DFT results

GGA-PBEsol run on MnFeRu6 in Cmcm, #63 finished: largest atomic moment = 1.92 μB, magnetisation = 0.00 T, size of the spin polarisation at Fermi level = 0.0 %, lead of parallel spins over the best other order = -39 meV per magnetic atom
r²SCAN+rVV10 run on NiFeOF3 in Pmn2_1, #31 finished: largest atomic moment = 3.69 μB, magnetisation = 0.00 T, lead of parallel spins over the best other order = -191 meV per magnetic atom
r²SCAN run on BaAgTiRuO6 in Pmm2, #25 finished: largest atomic moment = 1.30 μB, magnetisation = 0.00 T, lead of parallel spins over the best other order = -200 meV per magnetic atom
r²SCAN+rVV10 run on ZnMnTe2 in P4/nmm, #129 finished: largest atomic moment = 4.16 μB, magnetisation = 0.00 T, lead of parallel spins over the best other order = -392 meV per magnetic atom